Simulation summary

| crystal | system | method | remark | segregation energy at the most stable site, relative to the most stable site in bulk Ru (negative = bound) [eV] |
|---|---|---|---|---|
| Ag at the symmetric tilt GB in hcp Ru with boundary plane (10-11) and tilt axis [1-210] | with 1.52 solute atoms per square nanometre | PBEsol | the same calculation in r2SCAN missed its lab check | -0.29 |